Calculations on hexagonal LiYGa₄ (space group P-6m2, hexagonal) (r2SCAN structure) with r2SCAN + SOC yield a ballistic conductance per area (across the (0001) plane) of 0.0695 ×10¹⁵ S/m², a ballistic conductance per area (across the (10-10) plane) of 0.0823 ×10¹⁵ S/m², a ballistic conductance per area (across the (11-20) plane) of 0.0827 ×10¹⁵ S/m² and a ballistic conductance per area (across the (10-11) plane) of 0.0816 ×10¹⁵ S/m².
Calculations on O interstitial defect in amorphous InGaZnO₄ (at a site where it rests at charge 0 as a peroxide ion, with O bonded to Ga at 2.04 Å, Zn at 2.16 Å, In at 2.27 Å, and O bonded to Ga at 2.06 Å, Ga at 2.15 Å, In at 2.42 Å) with HSE06 hybrid DFT (remark: a learned potential made the glass; not checked against measurements, and a related check on crystals missed; a single hole may be bound too weakly; one site in one model) yield a transition level below conduction band (0/-1) of 0.53 eV, a transition level below conduction band (-1/-2) of 1.08 eV, a transition level above valence band (0/-1) of 2.05 eV and a transition level above valence band (-1/-2) of 1.50 eV.
Calculations on Ag migration by the vacancy mechanism in TiSi2 (space group Fddd) (on Si's site, paired with a vacancy of Si, axes a < b < c) with RPBE on r2SCAN geometries (remark: the same calculation in r2SCAN missed its lab check) yield an activation energy of diffusion at a fixed vacancy concentration of 0.43 eV.
With PBE0-D3(BJ)/SMD//B3LYP-D4, we obtain for the aqueous cleavage of the Si-N bond of Si(NH2)2-NH in the ring Si(NH2)2NH(SiH2NH) (a cluster model of silicon nitride) by water (helped by H3PO4) (3 further explicit waters, etchant at 1 mol/L, an alternative to the lowest path found, associative path) (remark: this method missed its lab check; ωB97M-V's Si-N barriers are far below those from measured etch rates) a Gibbs energy barrier at 25 °C (largest rise from the reactants or any minimum reached first) of 14.3 kJ/mol.
With ωB97X-D3(BJ), we obtain for gaseous Zn(OSiMe3)2 (name: bis(trimethylsiloxo)zinc) a Zn-O distance (center to ligand) of 1.756 Å and a O-Zn-O angle of 177 degrees.
Calculations on one CO molecule in SiO₂ glass (at one cell's bottleneck, in a ring of 9 Si and 9 O atoms, centred 2.25 Å from the nearest atom of the undisturbed glass, closest contact C to O 2.56 Å) with PBE0-D3(BJ) on r2SCAN+rVV10 geometries (remark: not checked against measurements; a learned potential made the glass) yield a barrier to permeation (highest point of the easiest path through the glass, relative to the free gas) of 0.78 eV and a barrier to diffusion (highest point of the easiest path through the glass, relative to the lowest site) of 1.13 eV.
With PBEsol on r2SCAN geometries, we obtain for the I2-type BSF on (0001) in hexagonal osmium (Os) (space group P6₃/mmc, hexagonal) (under 3% tensile strain along the plane's normal, counting the work against that constant stress) (remark: not checked against measurements) a fault energy of 583 mJ/m².
With rev-vdW-DF2, we obtain for (CH₃)₃CN(ads) on Mo(111) (1.2 nm² cell) (remark: the surface itself rearranges; a forced packing, past saturation) a work function (5.8 per nm²) of 2.97 eV and a mean Bader charge per adsorbate (5.8 per nm²) of -0.89 e.
Calculations on gas-phase OH⁺ formation via e⁻ + SeO(OH) → SeO + OH⁺ + 2e⁻ with CCSD(T)//ωB97X-D3(BJ) (remark: not checked against measurements) yield a thermochemical threshold energy at 0 K of 15.51 eV.
With CCSD(T)//ωB97X-D3(BJ), we obtain for the gas-phase dissociative ionization e⁻ + SiMe2I → SiMe2 + I⁺ + 2 e⁻ (remark: not checked against measurements) a thermochemical threshold energy at 0 K of 12.50 eV.
With harmonic transition-state theory on RPBE//rev-vdW-DF2, we obtain for decomposition of adsorbed Al(CH₂CHCH₂)(CH₃)₂ to adsorbed Al(CH₃)₂ and adsorbed CH₂CHCH₂ on Al/Ir-terminated IrAl(110) a log10 of the forward rate constant in s⁻¹ (200 °C) of 7.9, a log10 of the forward rate constant in s⁻¹ (300 °C) of 8.8, a log10 of the forward rate constant in s⁻¹ (400 °C) of 9.5, a log10 of the backward rate constant in s⁻¹ (300 °C, per site at unit coverages) of 3.9 and a log10 of the reaction probability per collision from the gas (300 °C) of -0.4.
Calculations on randomly placed interstitial O atoms in NiAl (space group Pm-3m) (2.8 per 100 lattice sites, atoms at rest, averaged over directions) with PBEsol + Kubo-Greenwood (remark: not checked against measurements; not fully relaxed) yield a residual resistivity of 32.7 μΩ cm and a residual resistivity per defect concentration of 12 μΩ cm per % of sites.
With transition-state theory on r2SCAN+rVV10 (no better than guessing on published processes), we obtain for the initial uptake of SiH2I2 after the inhibitor aniline (100 Pa; a layer with a one-molecule gap in each cell wherever it stays) on pristine W(110) compared with an amorphous Si₃N₄ surface carrying 4.3 NH₂ and 4.3 NH groups per nm² (precursor at 10 Pa) (remark: this method missed its lab check on sticking probabilities; first steps on ideal surfaces, not a film's selectivity; one patch of a glass that a learned potential made; the slab has a lower form; this approach missed its lab check on selectivity; uptake on W(110) may be too high) a log10 of the uptake rate on W(110) over that on Si3N4 (250 °C) of 1.6, a log10 of the uptake rate on W(110) over that on Si3N4 (400 °C) of 2.5 and a log10 of the uptake rate on W(110) over that on Si3N4 (550 °C) of 3.1.
Calculations on gaseous MnMe (name: methylmanganese) with ωB97M-V//ωB97X-D3(BJ) (remark: a ground state's spin is unsure) yield a Mn 4s share of the orbital emptied by vertical ionization of 52 %, a C 2p share of the orbital emptied by vertical ionization of 25 %, a C 2s share of the orbital emptied by vertical ionization of 5 %, a share of the orbital emptied by vertical ionization that lies outside the free atoms' occupied shells of 17 % and a root-mean-square radius of the orbital emptied by vertical ionization of 2.0 Å.
With HSE06 ΔSCF on r2SCAN+rVV10 geometries, we obtain for an N atom (in C6H16HfN2; bonded to 2 C and Hf; accepting an H bond from O; one of 2 alike) of the adsorbed product of the step O-H* + O-Hf(NEtMe)3* → (O)2Hf(NEtMe)2* + HNEtMe (earlier: Hf(NEtMe)4 binds at O-H and loses NEtMe as HNEtMe) on hydroxyl-terminated α-Al₂O₃(0001) at a bridging OH coverage of 15.3 nm⁻² (coverage 0.73 per nm²) (remark: not checked against measurements; the product may have lower forms) a core-level N 1s binding-energy shift (relative to N bonded to 2 C and Hf in gaseous Hf(NEtMe)4) of -1.27 eV.
Calculations on the recoil ejection of Cl from the surface of initially bare Si(100), with buckled dimers (p(2×2)), then modified (added HCl: 0.8 per nm²) (kick along the outward normal to the Cl atom, which has 1 Cl-Si bond to the surface and is outermost, 1.18 nm² cell at 0 K) with r2SCAN+rVV10 on r2SCAN geometries (remark: the same calculation in r2SCAN missed its lab check on differences between elements' cohesive energies) yield a frozen-atom removal energy (to take neutral Cl far away with every atom frozen) of 4.20 eV.
With ωB97M-V with measured sublimation enthalpies and rev-vdW-DF2's formation energy of the solid, we obtain for the reaction Ta((CH3)3CN)(N(CH3)2)3(g) + Si2H6(g) → TaSi2(s) + CH3C(CH2)CH3(g) + 2 CH3NCH2(g) + 2 HCN(g) + 13/2 H2(g) (remark: this method missed its lab check) a reaction enthalpy at 298 K of 4.88 eV.
Calculations on the reaction PH2* → PH* + H* (decomposition of an adsorbed fragment; the group's H moves to a surface C atom that is two bonds from its site) at two neighbouring atoms of a step's edge (C-PH2 and bare C) on otherwise H-covered 4H-SiC(0001) with bilayer steps (2.62 nm² cell) with r2SCAN+rVV10 (remark: not checked against measurements) yield a reaction energy of -1.05 eV.
Calculations on a Ga atom (bonded to 5 O; 3.97 Å from the defect) at interstitial H (charge -1; as H on metal; nearest metals In at 1.7 Å, Zn at 1.9 Å, Ga at 2.3 Å, Ga at 2.9 Å and In at 3.3 Å) in amorphous In-Ga-Zn-O (In:Ga:Zn = 1:3:2) with LAK on r2SCAN geometries (remark: such values missed their lab check; a learned potential made the glass; usually not the lowest form at this charge) yield a quadrupole coupling C_Q of ⁷¹Ga of -7.9 MHz.
Calculations on a C atom (in C8H13Pt; bonded to H, 2 C and Pt) of reacted Pt(MeCp)Me3 (split into C8H13Pt (on W) and CH3 (on W)) on adsorbate-free W(110) (coverage 0.88 per nm²) with PBEsol ΔSCF on r2SCAN+rVV10 geometries (remark: not checked against measurements; other products may be lower) yield a core-level C 1s binding-energy shift (relative to C bonded to H, 2 C and Pt in gaseous Pt(MeCp)Me3, 1.42, 1.43 and 2.33 Å from its heavy neighbours, after adding the adsorbate-free surface's work function) of -0.75 eV.
Calculations on cyclo[CH₂CH₂CH₂CH₂CH₂CH₂CH₂CH]* on Si-terminated IrSi(011) (lattice axes b < a < c) with rev-vdW-DF2 yield a net Bader charge on the adsorbate of -0.58 e, a work function change on adsorption (one adsorbate per 1.57 nm²) of -0.33 eV and a highest harmonic wavenumber of the adsorbate of 2965 cm-1.
Calculations on an O atom (bonded to 4 In at 2.05 to 2.46 Å) in amorphous In-Ga-Zn oxide (In:Ga:Zn = 4:1:1) (defect-free, quenched sample 2) with r2SCAN meta-GGA (remark: such values missed their lab check; a learned potential made the glass) yield a quadrupole coupling C_Q of ¹⁷O of -2.63 MHz and a field-gradient asymmetry η of 0.45.
Calculations on gaseous Ru(acac)3 (name: tris(acetylacetonato)ruthenium) with ωB97M-V//ωB97X-D3(BJ) yield a Ru 4d share of the extra electron's orbital in the relaxed anion of 85 %, a O 2p share of the extra electron's orbital in the relaxed anion of 8 %, a C 2p share of the extra electron's orbital in the relaxed anion of 5 % and a root-mean-square radius of the extra electron's orbital in the relaxed anion of 1.4 Å.
Calculations on interstitial H in NiSi (space group Pnma) with DFT (PBEsol) (remark: not checked against measurements) yield a formation energy relative to that of H's most stable site (extreme Ni-rich limit, where a native defect costs no energy) of 0.50 eV, a formation energy relative to that of H's most stable site (extreme Si-rich limit, where a native defect costs no energy) of 0.19 eV and a formation energy relative to that of H's most stable site (chemical potentials midway between their two extremes) of 0.00 eV.
With ωB97M-V//ωB97X-D3(BJ), we obtain for electron-impact cracking of IrF(NH₂) gas to IrF⁺ + NH₂ + 2e⁻ (remark: not checked against measurements; a ground state's spin is unsure) a thermochemical threshold energy at 0 K of 12.96 eV.
With ωB97M-V//ωB97X-D3(BJ), we obtain for the gas-phase dissociation CF3O⁺ (much stretched) → CF3⁺ + O (parent molecule: trifluoromethoxy radical) (remark: not checked against measurements; DFT may falsely share the charge between the ion's pieces) a dissociation energy at 0 K of 0.43 eV.
Calculations on a free-standing (001) film of 2 cation layers cut from monoclinic (P21/c) HfO2 (in-plane lattice relaxed, with areas as cut, bare) with HSE06 on r2SCAN+rVV10 geometries (remark: not checked against measurements; the film left that phase as it relaxed, and what it became depends on the search; the k-mesh can miss a band edge) yield an ionisation energy (mean of both faces) of 9.54 eV, an electron affinity (mean of both faces) of 2.75 eV and a calculated band gap (counting any surface states) of 6.79 eV.
Calculations on RuAl (space group Pm-3m) (in uniaxial strain normal to (110), lateral lattice held) with r2SCAN meta-GGA (remark: run without spin, though a magnetic state lies lower at the highest stress) yield a strain energy (at 1.2% tensile strain) of 2.2 meV/atom, a strain energy (at 3% tensile strain) of 13.3 meV/atom, a strain energy (at 6% tensile strain) of 49.7 meV/atom, a strain energy (at 9% tensile strain) of 104.4 meV/atom, a strain energy (at 12% tensile strain) of 173.2 meV/atom and a strain energy (at 15% tensile strain) of 252.8 meV/atom.
Calculations on the reaction Ru(C6H6)(tmm)* → Ru(CH2C(CH)CH2)(C6H6)* + H* on Ru(0001) (tmm: trimethylenemethane) with optB88-vdW//rev-vdW-DF2 (remark: the same calculation in rev-vdW-DF2 missed its lab check) yield an activation barrier from the adsorbed reactant of 0.66 eV and an energy of the transition state relative to the gas-phase reactant of -0.98 eV.
Calculations on the reaction Ge-H* + SiH3Cl → Ge-SiH2Cl* + H2 on Ge(100)-(2×1) with two H per dimer, one on each dimer atom (1.28 nm² cell) with r2SCAN+rVV10 yield a H-H distance at the transition state (a bond that the reaction forms) of 1.06 Å, a Si-Ge distance at the transition state (a bond that the reaction forms) of 2.58 Å, a Ge-H distance at the transition state (a bond that the reaction breaks) of 1.91 Å, a Si-H distance at the transition state (a bond that the reaction breaks) of 1.63 Å and a lower bound on the transition state's imaginary frequency of 963 cm-1.
With r2SCAN with semicore states, we obtain for a Ga atom (bonded to 4 O at 1.80 to 1.87 Å) in amorphous In-Ga-Zn-O (In:Ga:Zn = 2:2:1) (defect-free, quenched sample 4) (remark: such values missed their lab check; a learned potential made the glass) a quadrupole coupling C_Q of ⁷¹Ga of 14.8 MHz.
With RPBE + defect scattering theory, we obtain for a gold interstitial in cubic purple plague (AuAl₂) (space group Fm-3m, cubic) (remark: not checked against measurements; spin-orbit coupling would change it) a residual resistivity in the dilute limit of 3.76 μΩ cm per at.%.